First-principles data

Crystal & Space group & Method & Interband ε2 (0.5 eV) & Interband ε2 (0.75 eV) & Interband ε2 (1 eV) & Interband ε2 (1.25 eV) & Interband ε2 (1.5 eV) & Interband ε2 (2 eV) \\
\hline
ScFe4Ru & F-43m & DFT-r2SCAN & 40 & 60 & 48 & 37 & 38 & 32 \\